DFT results

- SiMe3Cl adsorbed on bare anatase TiO2(101), molecularly adsorbed at 0.86 per nm²: rev-vdW-DF2//r²SCAN+rVV10 (remark: not checked against measurements; at best metastable, as a reacted form is lower in r2SCAN+rVV10) adsorption energy (negative if bound) -0.61 eV
- AlI3 adsorbed on the hydroxylated α-Al2O3 (0001) surface (15.3 bridging OH nm⁻²), molecularly adsorbed at 0.73 per nm²: RPBE-D3//r²SCAN+rVV10 (remark: not checked against measurements; counts from the monomer, though the vapour can be largely dimers) adsorption energy (negative if bound) -2.63 eV
- atomic O adsorbed on fluorinated hexagonal La2O3(0001), with 15.0 F per nm², coverage 0.83 per nm²: ωB97M-V//r²SCAN+rVV10 (remark: not checked against measurements; the clean slab may have lower forms; one of several forms of this termination; the surface is metastable, as it has a lower form; a bond of the surface opens) adsorption energy (negative if bound) -2.82 eV, adsorption energy (against half a free O2 molecule) -0.14 eV
- acetic acid adsorbed on Si(111), with one CH3 on each top Si atom, molecularly adsorbed at 0.87 per nm²: rev-vdW-DF2//r²SCAN+rVV10 (remark: not checked against measurements) adsorption energy (negative if bound) -0.23 eV
- AlMeCl2 adsorbed on bare Mo(110), coverage 0.89 per nm², intact: rev-vdW-DF2 (remark: the same calculation in r2SCAN+rVV10 missed its lab check; counts from the monomer, though the vapour can be largely dimers; at best metastable, as a reacted form is lower in r2SCAN+rVV10) adsorption energy (negative if bound) -2.43 eV
- N(CH3)3* on Rh(111): optB88-vdW//rev-vdW-DF2 (remark: the same calculation in rev-vdW-DF2 missed its lab check) adsorption energy (negative if bound) -1.40 eV, formation energy (against CH4(g), NH3(g) and H2(g)) 1.21 eV
- H2O adsorbed on Si-terminated MnP-type RhSi(011) (axes b < a < c): optB88-vdW//rev-vdW-DF2 (remark: the same calculation in rev-vdW-DF2 missed its lab check) adsorption energy (negative if bound) -0.63 eV
- H2S on the bare Y2O3(111) surface, bixbyite structure, molecularly adsorbed at 0.52 per nm²: rev-vdW-DF2//r²SCAN+rVV10 (remark: not checked against measurements; at best metastable, as a reacted form is lower in r2SCAN+rVV10) adsorption energy (negative if bound) -0.35 eV
- O3 adsorbed on the α-cristobalite SiO2 (101) surface (4.9 single silanols nm⁻²), molecularly adsorbed at 0.61 per nm²: HSE06-D3//r²SCAN+rVV10 (remark: the same calculation in r2SCAN+rVV10 missed its lab check) adsorption energy (negative if bound) -0.25 eV
- atomic H adsorbed on Si0.5Ge0.5(100)-(2×1), with one Cl on each dimer atom, coverage of 0.82 nm⁻²: rev-vdW-DF2//r²SCAN+rVV10 (remark: not checked against measurements; one random arrangement of the alloy; a bond of the surface opens) adsorption energy (negative if bound) -1.63 eV, adsorption energy (against half a free H2 molecule) 0.80 eV
- SiCl4 on CsCl-type RuSi(110) terminated by both Ru and Si: r²SCAN+rVV10//rev-vdW-DF2 (remark: the same calculation in rev-vdW-DF2 missed its lab check) adsorption energy (negative if bound) -0.52 eV, formation energy (against HCl(g), SiH4(g) and H2(g)) -3.85 eV
- HfCl4 adsorbed on β-Si3N4(0001) carrying 6.0 Cl atoms and 6.0 NH groups per square nanometre, molecularly adsorbed at 0.67 per nm²: RPBE-D3//r²SCAN+rVV10 (remark: not checked against measurements) adsorption energy (negative if bound) -0.32 eV
- O2 adsorbed on Ni-terminated δ-Ni2Si(100) (axes b < a < c): r²SCAN+rVV10//rev-vdW-DF2 (remark: the same calculation in rev-vdW-DF2 missed its lab check; some starts fell apart, so it may be short-lived) adsorption energy (negative if bound) -1.76 eV, formation energy (against H2O(g) and H2(g)) 3.21 eV
- TiCl4 adsorbed on the clean RuAl(110) surface, molecularly adsorbed at 1.00 per nm²: vdW-DF2 (remark: the same calculation in r2SCAN+rVV10 missed its lab check; partly dissociated, with a bond stretched by over 18%; at best metastable, as a reacted form is lower in r2SCAN+rVV10) adsorption energy (negative if bound) -1.50 eV
- C2H6 on hydroxylated wurtzite ZnO (10-10) with 3.0 on-top OH, 3.0 bridging OH and 3.0 co-adsorbed H2O molecules per nm², molecularly adsorbed at 0.75 per nm²: rev-vdW-DF2//r²SCAN+rVV10 (remark: not checked against measurements) adsorption energy (negative if bound) -0.21 eV
- CH3C(CH2)OH adsorbed on NiSi(111) exposing both Ni and Si atoms: rev-vdW-DF2 (remark: this method missed its lab check) adsorption energy (negative if bound) -1.75 eV, formation energy (against CH4(g), H2O(g) and H2(g)) 1.59 eV
- O2 on an unpassivated Ge(100) wafer surface, p(2×2) with buckled dimers, molecularly adsorbed at 0.78 per nm²: rev-vdW-DF2//r²SCAN+rVV10 (remark: the same calculation in r2SCAN+rVV10 missed its lab check; at best metastable, as a reacted form is lower in r2SCAN+rVV10) adsorption energy (negative if bound) -1.62 eV
- Ru(chd)(CO)3 adsorbed on Ru(0001) precovered with 7.5 O per nm², 1.59 nm² cell, chd: 1,3-cyclohexadiene: rev-vdW-DF2 (remark: this method missed its lab check on clean surfaces) adsorption energy (negative if bound) -2.61 eV, change in adsorption energy from the clean surface (positive if weaker) 1.12 eV
- WOBr3* on W(110): RPBE//rev-vdW-DF2 (remark: the same calculation in rev-vdW-DF2 missed its lab check; a bond is so stretched that an adsorbate may be little more than its pieces; some starts fell apart, so it may be short-lived) adsorption energy (negative if bound) -3.40 eV, formation energy (against W(s), HBr(g), H2O(g) and H2(g)) -4.03 eV
- Ir(Me-amd)(CO)2 adsorbed on Si-terminated IrSi(011) (axes b < a < c), Me-amd: N,N'-dimethylacetamidinate: rev-vdW-DF2 (remark: this method missed its lab check) adsorption energy (negative if bound) -3.57 eV, formation energy (against Ir(s), CH4(g), NH3(g), H2O(g) and H2(g)) 5.52 eV
- SiBr4 on clean Cu(111), molecularly adsorbed at 1.14 per nm²: rev-vdW-DF2 (remark: the same calculation in r2SCAN+rVV10 missed its lab check; at best metastable, as a reacted form is lower in r2SCAN+rVV10) adsorption energy (negative if bound) -0.54 eV
- SiH3(NMe2) adsorbed on bare cubic TaN(100), distorted, molecularly adsorbed at 0.65 per nm²: RPA@PBEsol//r²SCAN+rVV10 (remark: not checked against measurements; the thin slab distorts; the surface is metastable, as it has a lower form) adsorption energy (negative if bound) -1.94 eV
- HF adsorbed on bare InP(110), coverage 0.68 per nm², intact: ωB97M-V//r²SCAN+rVV10 (remark: the same calculation in r2SCAN+rVV10 missed its lab check) adsorption energy (negative if bound) -0.60 eV
- O adatom on clean rutile GeO2(110), coverage of 0.93 nm⁻²: ωB97M-V//r²SCAN+rVV10 (remark: not checked against measurements; depends on the slab's thickness) adsorption energy (negative if bound) -1.56 eV, adsorption energy (against half a free O2 molecule) 1.11 eV